Calculated properties

Ga5Ag13 in Pm
functional: RPBE
remark: relaxed again to a volume 8% larger than its try's
adsorption energy of H by RPBE: 0.24 eV
adsorption energy of OOH by RPBE: 3.543 eV
adsorption energy of H less that of OOH by RPBE: -3.31 eV

Pd7La3Ge4 in C2/m
functional: RPBE
adsorption energy of H by RPBE: -0.10 eV

Pd2Te in Pnma
functional: RPBE
remark: +0.00 eV on another face
adsorption energy of H by RPBE: 0.23 eV

(10-10)-oriented Al3Cu2Eu surface in P6/mmm
functional: RPBE
adsorption energy of H by RPBE: -0.41 eV
adsorption energy of NH2 by RPBE: -0.78 eV
adsorption energy of H less that of NH2 by RPBE: 0.37 eV

(110)-oriented Sr2As surface in I4/mmm
functional: RPBE
adsorption energy of H by RPBE: -0.50 eV
adsorption energy of O by RPBE: -2.71 eV
adsorption energy of H less that of O by RPBE: 2.21 eV

Cu9Mg2Y in P6_3/mmc
functional: RPBE
adsorption energy of H by RPBE: -0.435 eV
adsorption energy of CO by RPBE: -1.12 eV
adsorption energy of H less that of CO by RPBE: 0.69 eV

(201)-oriented PbCu2Y2 surface in P4/mbm
functional: RPBE
adsorption energy of H by RPBE: -0.68 eV
adsorption energy of OH by RPBE: -1.78 eV
adsorption energy of H less that of OH by RPBE: 1.10 eV

(010)-oriented Tc4YP2 surface in Cmmm
functional: RPBE
adsorption energy of H by RPBE: -0.37 eV
adsorption energy of S by RPBE: -1.88 eV
adsorption energy of H less that of S by RPBE: 1.51 eV

Ni2HfSi in P63/mmc, (0001) surface
functional: RPBE
adsorption energy of H by RPBE: -0.951 eV
adsorption energy of CO by RPBE: -3.04 eV
adsorption energy of H less that of CO by RPBE: 2.09 eV

InPt2Tb in P6_3/mmc
functional: RPBE
adsorption energy of H by RPBE: -0.22 eV
adsorption energy of OH by RPBE: -1.18 eV
adsorption energy of H less that of OH by RPBE: 0.96 eV

DyFe6Ge6 in Cmcm, (010) surface
functional: RPBE
adsorption energy of H by RPBE: -0.28 eV
adsorption energy of OH by RPBE: -0.94 eV
adsorption energy of H less that of OH by RPBE: 0.66 eV

NiSc3 in Pnma
functional: RPBE
adsorption energy of H by RPBE: -1.03 eV

(11-21)-oriented SnRhTh surface in P-62m
functional: RPBE
adsorption energy of H by RPBE: -0.51 eV
adsorption energy of CO by RPBE: -1.379 eV
adsorption energy of H less that of CO by RPBE: 0.87 eV

(111)-oriented Co21W2B6 surface in Fm-3m
functional: RPBE
adsorption energy of H by RPBE: -0.61 eV
adsorption energy of CH3 by RPBE: 0.67 eV
adsorption energy of H less that of CH3 by RPBE: -1.28 eV

(102)-oriented Zn2HgMgS4 surface in I-42m
functional: RPBE
adsorption energy of H by RPBE: 0.74 eV

LiHfSe2 in P-3m1, (10-12) surface
functional: RPBE
adsorption energy of H by RPBE: 0.18 eV
adsorption energy of S by RPBE: -0.85 eV
adsorption energy of H less that of S by RPBE: 1.04 eV

(10-10)-oriented Ti2SiC MAX phase surface
functional: RPBE
adsorption energy of H by RPBE: 0.03 eV

(001)-oriented RuSrBaO4 surface in I4mm
functional: RPBE
adsorption energy of H by RPBE: -0.537 eV

Pt3Ge2 in Pnma
functional: RPBE
adsorption energy of H by RPBE: -0.22 eV
adsorption energy of H less that of S by RPBE: 0.21 eV

(001)-oriented Cu2NaO2 surface in Pnma
functional: RPBE
remark: relaxed again to a volume 12% larger than its try's
adsorption energy of H by RPBE: 0.15 eV
adsorption energy of CH3 by RPBE: 1.51 eV
adsorption energy of H less that of CH3 by RPBE: -1.35 eV

(111)-oriented NiNb3 surface in Pm-3n
functional: RPBE
adsorption energy of H by RPBE: -1.01 eV
adsorption energy of OH by RPBE: -1.80 eV
adsorption energy of H less that of OH by RPBE: 0.78 eV

Bi4ZnPr2 in P-4m2
functional: RPBE
remark: −0.16 eV on another face
adsorption energy of H by RPBE: 0.26 eV

ThPd2Zn9 in I41/amd, (110) surface, slab: large
functional: RPBE
adsorption energy of H by RPBE: -0.216 eV

Zr5Sb3N in P6_3/mcm
functional: RPBE
adsorption energy of H by RPBE: -0.85 eV